DFT results

double perovskite Ba2MgMoO6 by derived from a calculation of effective masses (r²SCAN on HSE06's structure, without spin-orbit coupling) -> heavier-to-lighter carrier mean effective mass ratio (r2SCAN) 1.90